First-principles data

conversion of one Mo(CH2CHCH2)4(g) with 2 CH3CH2OH(g) to Mo(s), releasing 4 CH3CHCH2(g) and 2 CH3CHO(g) by rev-vdW-DF2 (remark: this method missed its lab check, putting depositions too far uphill) => electronic reaction energy -0.34 eV, reaction free energy with each gas at 1 bar (200 °C) -3.62 eV, reaction free energy with each gas at 1 bar (300 °C) -4.24 eV, reaction free energy with each gas at 1 bar (400 °C) -4.85 eV
the reaction Rh(CH2CHCH2)3(g) + 21/2 H2(g) → Rh(s) + 9 CH4(g) by optB88-vdW//rev-vdW-DF2 (remark: this method missed its lab check, putting depositions too far uphill) => electronic reaction energy -10.36 eV, reaction free energy with each gas at 1 bar (200 °C) -7.87 eV, reaction free energy with each gas at 1 bar (300 °C) -7.66 eV, reaction free energy with each gas at 1 bar (400 °C) -7.41 eV
reaction Ru(acac)2(CO)2(g) + 2 BH3(g) → Ru(s) + 2 BH2OC(CH3)(CHC(CH3)(O))(g) + 1/4 Hacac(g) + 3/4 CO2(g), Hacac: acetylacetone (enol), acac: acetylacetonate by rev-vdW-DF2 (remark: this method missed its lab check, putting depositions too far uphill) => electronic reaction energy -4.49 eV, reaction free energy with each gas at 1 bar (200 °C) -4.15 eV, reaction free energy with each gas at 1 bar (300 °C) -4.13 eV, reaction free energy with each gas at 1 bar (400 °C) -4.10 eV
reaction Ir(EtCp)(cod)(g) + 9/2 CH3CH2OH(g) → Ir(s) + 9/2 CH3CHO(g) + 15/2 C2H4(g), cod: 1,5-cyclooctadiene by RPBE//rev-vdW-DF2 (remark: this method missed its lab check, putting depositions too far uphill) => electronic reaction energy 3.99 eV, reaction free energy with each gas at 1 bar (200 °C) -2.45 eV, reaction free energy with each gas at 1 bar (300 °C) -3.61 eV, reaction free energy with each gas at 1 bar (400 °C) -4.77 eV